Task: estimate the GFN1-xTB (tight binding) result for B2NP (space group Amm2, no. 38) (under 3 GPa).
Answer: calculated smallest direct gap 1.138 eV

Q: What does r2SCAN give for Cu3AgCl4 (space group P-43m, no. 215)?
A: The density is 4.377 g/cm³, the mean distance to the nearest neighbour is 2.361 Å, the lattice constant a is 5.507 Å and the mean distance from the Cl site to its 4 nearest neighbours is 2.389 Å.

Task: estimate the r2SCAN result for CoPdSi2 (space group P21, no. 4) (biaxially strained by +2% in the (100) plane).
Answer: density of states within about 0.2 eV of the Fermi level 0.406 states/eV per atom, energy relative to the unstrained cell 6.554 meV/atom and mean in-plane stress, positive in tension 4.189 GPa

Task: estimate the PBEsol result for HfTa2 (space group Fd-3m, no. 227).
Answer: density of states within about 0.2 eV of the Fermi level 2.039 states/eV per atom

Q: What does PBE give for W3MoO12 (space group P4mm, no. 99)?
A: The formation energy is -2.11 eV per atom.

In experiments on Li (P63/mmc), the density is 0.544 g/cm³ (hcp, 78 K, X-ray diffraction) and a = 3.111 Å (hexagonal).
Task: estimate the PBEsol result for hcp lithium (space group P63/mmc, no. 194).
Answer: density 0.574 g/cm³, mean distance to the nearest neighbour 3.047 Å, lattice constant a 3.047 Å, lattice constant c 4.991 Å and mean distance from the Li site to its 12 nearest neighbours 3.050 Å

Q: What does PBE+U give for Rb2NaGdCl6 (space group Fm-3m)?
A: The lattice constant a is 10.85 Å.

Q: What does PET-OMat-S (machine-learned potential) give for InAlPSb (space group Pmm2, no. 25) (+1.5% uniaxial deformation along [100])?
A: The volume is 28.2 Å³ per atom.

Task: estimate the WC result for Rh (rhodium) (under 5 GPa).
Answer: density of states within about 0.2 eV of the Fermi level 1.271 states/eV per atom and mean Fermi velocity 6.249 10⁵ m/s

Task: estimate the PBEsol result for Tl3AsSe2S (space group Cm, no. 8) (under 2 GPa).
Answer: longest distance from Se to its first shell of neighbours 2.420 Å and change in volume -6.408 %

Task: estimate the PBE result for Mg2Cd3SeTe4 (space group Cm, no. 8) (-1.5% uniaxial deformation along [010]).
Answer: hole mass (harmonic mean over directions) 0.484 m_e, energy relative to the unstrained cell 1.014 meV/atom and uniaxial stress, positive in tension -0.595 GPa

Task: estimate the PBEsol result for Lu2CoTiO6 (space group Fm-3m, no. 225).
Answer: formation energy -2.52 eV per atom